When Mn5GeSi2 [Amm2] is calculated with GGA-PBE, the ΔE_f is -0.24 eV/atom.
We ran PET-OMAD-S (machine-learned potential) on AlSc2YN4 [P2/m] and found that its ΔE_f is -1.69 eV/atom.
When HgP2 [P4_32_12] is calculated with PBEsol+D3 (remark: doubtful: it includes the strain energy of another functional's geometry), the ΔE_f is -0.02 eV/atom.
When Au7LiO4 [C2/m] is calculated with PBE+D4 (remark: doubtful: it includes the strain energy of another functional's geometry), the ΔE_f is -0.08 eV/atom.
We ran r²SCAN on Pb2ZrSnO6 [P4/mmm] and found that its ΔE_f is -2.16 eV/atom.
When MoTi [Pm-3m] is calculated with optB88-vdW, the ΔE_f is -0.07 eV/atom.
When SnOS [P4/nmm] is calculated with PBE+D3(BJ), the ΔE_f is -0.77 eV/atom.
We ran PW91 on ordered Ta0.2Nb0.8N [P-6m2] (remark: doubtful: it includes the strain energy of another functional's geometry) and found that its ΔE_f is -1.42 eV/atom.
We ran vdW-DF-cx on BaSrNb2O6 [Fm-3m] and found that its ΔE_f is -3.18 eV/atom.
When an ultrathin sheet of VTaPtS6 is calculated with GGA-PBEsol (remark: doubtful: it includes the strain energy of another functional's geometry), the ΔE_f is -0.70 eV/atom.
When ReWS2Se2 [P-6m2] is calculated with PET-OMat-S (machine-learned potential) (remark: doubtful: it includes the strain energy of another functional's geometry), the ΔE_f is -0.40 eV/atom.
When GaAlMgO4 [Imma] is calculated with GGA-PBEsol, the ΔE_f is -2.66 eV/atom.